According to DFT-r2SCAN, MnSiN2 (R-3m) (remark: not the ground state) has a net magnetization of 0.0 μ_B/atom. According to DFT-r2SCAN, VNbTaO6 (P42nm) (spins alternating (001) planes) has a net magnetization of 0.0 μ_B/atom. According to r2SCAN+rVV10, MnIrO4 (P2/m) (biaxial ε∥ = -2%, (100) plane) (remark: doubtful) has a net magnetization of 0.3 μ_B/atom. At the optB86b-vdW level, Fe3Zn (R-3m) (FM spin arrangement) shows a net magnetization of 1.8 μ_B/atom. At the DFT (LDA) level, CrIr5 (Cmmm) (spins 120° spiral) shows a net magnetization of 0.0 μ_B/atom. At the DFT-PBEsol level, TiCrPd4 (C2/m) (remark: not the ground state) shows a net magnetization of 0.4 μ_B/atom. At the DFT-HSE06 level, Mn3Si2Te6 (P-31c) (remark: not the ground state) shows a net magnetization of 1.4 μ_B/atom. At the DFT-HSE06 level, MnFe4Co2Pd (I4/mmm) shows a net magnetization of 2.5 μ_B/atom.